| Formula | Space group | System | Functional | Result |
|---|---|---|---|---|
| monoclinic Ca2CoSi2 | C2/m, no. 12 | - | r²SCAN | product of resistivity and electron mean free path along the least favourable axis 55.9 ×10⁻¹⁶ Ω m² |
| rhombohedral InO13Pb4Sb3 | R3m, no. 160 | - | r2SCAN with spin–orbit coupling | valence-band spin-splitting energy 1 meV; spin splitting Δ_CB 0.00 meV |
| AgBiSe3 | Cmcm | - | r2SCAN+rVV10 | minimum Se–Se interatomic distance 2.41 angstrom; minimum silver–selenium bond distance d_min 2.62 angstrom; minimum bismuth–selenium bond distance d_min 2.84 angstrom |
| monoclinic Ba3Ga2O8Sc | C2/m, no. 12 | - | r2SCAN shifted to the HSE06 gap | index of refraction along b at a wavelength of 589 nm 1.88; principal index of refraction at λ = 589 nm with vibration direction 4° from c 1.98; refractive index at 589 nm nearly normal to the bc plane 2.21 |
| tetragonal BaFPRh | P4/nmm, no. 129 | - | r²SCAN | density of states at the Fermi level 0.30 per eV per atom |
| tetragonal B2CaCoRh | I-4m2, no. 119 | - | r²SCAN | density of states at the Fermi level 0.16 per eV per atom |
| CsInVBr6 | P312 | - | r2SCAN+U+rVV10 | modulus of the indium nuclear quadrupole coupling e²Qq/h 8.88 MHz; highest NQR transition frequency for In 1.48 MHz; electric field gradient V_zz at V 0.191 ×10²¹ V/m²; asymmetry parameter of the electric field gradient at V 0.10; modulus of the vanadium nuclear quadrupole coupling e²Qq/h 0.241 MHz; highest NQR transition frequency for V 0.052 MHz |
| monoclinic O8V3Zn | P21/m, no. 11 | - | r2SCAN+U | electron effective mass along [010] 2.1 m_0; electron effective mass along [100] 3.8 m_0 |
| tetragonal CuO2SeSr2 | P4/mmm, no. 123 | - | r²SCAN | heat of formation -2.08 eV atom⁻¹ |
| tetragonal BiHfZr2 | I-4, no. 82 | - | r²SCAN | mean atoms-in-molecules (AIM) basin volume for Hf 22.6 Å³; mean atoms-in-molecules (AIM) basin volume for Zr 20.2 Å³; mean atoms-in-molecules (AIM) basin volume for Bi 32.2 Å³ |
| monoclinic CuPd4Ta | C2/m, no. 12 | - | r²SCAN | mean atoms-in-molecules (AIM) basin volume for Ta 12.7 Å³; mean atoms-in-molecules (AIM) basin volume for Pd 16.0 Å³; mean atoms-in-molecules (AIM) basin volume for Cu 11.6 Å³ |
| Ra4SbBr4 | C2/m | 121Sb Mössbauer spectrum | r2SCAN+rVV10 | isomer shift at Sb nuclei (InSb standard) 1.01 mm/s; Sb quadrupole coupling constant 1.62 mm/s; electric field gradient V_zz at Sb 3.68 ×10²¹ V/m²; asymmetry parameter of the electric field gradient at Sb 0.98 |
| hexagonal GeTa2Zn3 | P63/mmc, no. 194 | - | r²SCAN | interband part of Im ε(ω) at a photon energy of 3 eV 15; interband part of Im ε(ω) at a photon energy of 5 eV 13 |
| tetragonal Cr2IrNi | P4/mmm, no. 123 | - | r²SCAN | product of resistivity and electron mean free path along the least favourable axis 9.18 ×10⁻¹⁶ Ω m² |
| rhombohedral LiNa4Pa3S8 | R-3m, no. 166 | - | r²SCAN | minimum protactinium–sulfur bond distance d_min 2.75 angstrom; minimum lithium–sulfur bond distance d_min 2.79 angstrom; minimum sodium–sulfur bond distance d_min 2.90 angstrom |
| monoclinic Ca3N6SrU2 | C2/m, no. 12 | - | r²SCAN | cell volume per atom 15.6 A^3/atom |
| Sr2Au4GaSn3 | P-4m2 | - | r²SCAN | CIELAB lightness 80; colour parameter a* 1; b* coordinate in CIELAB colour space 8; metric chroma C*_ab 8 |
| Sr3V2O3S4 | P63 | - | r²SCAN | rigidity modulus 20.0 GPa; Young's modulus 53.5 GPa; transverse contraction ratio 0.34; density ρ 3.76 g/cm^3; bulk modulus 53.9 GPa; universal anisotropy index A^U 0.37 |
| tetragonal NiPd2Pt | P4mm, no. 99 | - | r²SCAN | 450 nm reflectance 63 %; 550 nm reflectance 71 %; 633 nm reflectance 75 %; 650 nm reflectance 75 % |
| Fr2US4 | I4/mmm | - | r2SCAN shifted to the HSE06 gap with spin–orbit coupling | long-wavelength limit of the optical refractive index n_∞ 2.65; clamped-ion dielectric permittivity ε(∞) 7.04; refractive index at 589 nm 2.64; long-wavelength refractive-index anisotropy 0.345; birefringence at 589 nm 0.325; photon energy at which the direct absorption coefficient reaches 1 μm⁻¹ 1.02 eV |
| triclinic C20H20N4 | P-1, no. 2 | - | r2SCAN+rVV10 | minimum carbon–hydrogen bond distance d_min 1.08 angstrom; minimum carbon–nitrogen bond distance d_min 1.16 angstrom; minimum C–C interatomic distance 1.38 angstrom |
| orthorhombic AuLa5Sn2 | Pbam, no. 55 | - | r²SCAN | unscreened free-electron (Drude) plasma energy 1.57 eV; smallest principal value of unscreened ħω_p 1.31 eV; lowest bulk plasmon energy 12.12 eV; −ε_1/ε_2 at 633 nm 0.07; opaque-surface solar absorptance α_sol 46 %; visible light transmittance of a 10 nm film 32 % |
| Sc2Zr2Ag | I4/mmm | - | r²SCAN | unscreened free-electron (Drude) plasma energy 3.62 eV; smallest principal value of unscreened ħω_p 3.01 eV; lowest bulk plasmon energy 13.71 eV; −ε_1/ε_2 at 633 nm 0.45; opaque-surface solar absorptance α_sol 37 %; visible light transmittance of a 10 nm film 30 % |
| triclinic AlCu2InS2Se2 | P1, no. 1 | - | r²SCAN | mean atoms-in-molecules (AIM) basin volume for Cu 14.8 Å³; mean atoms-in-molecules (AIM) basin volume for In 19.4 Å³; mean atoms-in-molecules (AIM) basin volume for Al 5.9 Å³; mean atoms-in-molecules (AIM) basin volume for Se 30.9 Å³; mean atoms-in-molecules (AIM) basin volume for S 27.0 Å³ |